First-principles data

We ran optB86b-vdW on a (110)-oriented surface of rock-salt NiO (4.3 Å thick) (remark: doubtful) and found that its theoretical band gap is 0.0 eV. In experiments on bulk NiO (rock salt, Fm-3m), the band gap is 3.7 eV.
When CdHgTe2 in P-4m2, #115 is calculated with PBEsol, the V/N is 34 Å^3/atom.
We ran PBE on a (101)-oriented surface of LaCo2Ge2 in I4/mmm, #139 (11.4 Å thick) and found that its work function Φ is 4.4 eV.
We ran PBEsol on PtNi3Al4 in Cmmm, #65 and found that its lattice parameter a is 5.859 Å, its unit-cell parameter b is 11.65 Å, its lattice parameter c is 2.900 Å, its density is 8.040 g/cm^3, its average nearest-neighbor distance is 2.503 Å and its minimum nearest-neighbour distance is 2.484 Å.